First-principles data

PbFCl-type CaBrF was studied in r2SCAN+rVV10, where its ΔE_f equals -3.34 eV per atom.
Within HSE06 with spin-orbit coupling, CaSnN2 in R-3m is found to have an offset of the lowest direct bandgap above the fundamental bandgap (HSE06 hybrid functional with spin–orbit interaction) of 0.06 eV and an E_g(HSE06) − E_g(HSE06+SOC) of 0.00 eV.
Within hybrid DFT (HSE06), CuTeI in P4₁22, tetragonal is found to have a calculated minimum direct band gap of 1.63 eV. As measured, CuTeI (I41/amd) has an optical gap of 1.4 eV (single crystal, 298 K, spectral reflectance).
Within r2SCAN+rVV10, Ca₂YI₆ in P2/m, monoclinic is found to have a volumetric mass density of 4.37 g/cc and a cohesive energy E_c of 3.64 eV per atom.